Simulation summary

| formula | space group | system | measured | method | result |
|---|---|---|---|---|---|
| Ba3O2Br | P21/m | - | - | r2SCAN | shear modulus 10 GPa; Young's modulus 26 GPa |
| Ag3V4O12 | P2/c | - | - | HSE06 | computed band gap 1.3 eV |
| ScMg2Ag | F-43m | (110) surface | - | r2SCAN | work function 3.9 eV |
| Rb2SeS | Cmcm | - | - | r2SCAN+rVV10 | net moment 0.0 μB per atom |
| SiPN3 | P21 | - | - | HSE06 | computed band gap 5.9 eV |
| Ga2ZrO5 | Cmcm | - | - | r2SCAN | volume 12 Å³ per atom |
| Cd2Ge2As3P | C2 | Ti substitutional on Cd | - | the study of a defect in HSE06 (with r2SCAN+rVV10's lattice and size correction) | defect's donor level by HSE06, below the conduction-band bottom 0.39 eV; defect's deepest level by HSE06, from the nearer band edge 0.39 eV |
| AgAlGeSe4 | I-4 | start: r²SCAN | AgAlGeSe4 (phase not stated): band gap = 2.02 eV | GW (G₀W₀@r2SCAN) | computed band gap 2.6 eV |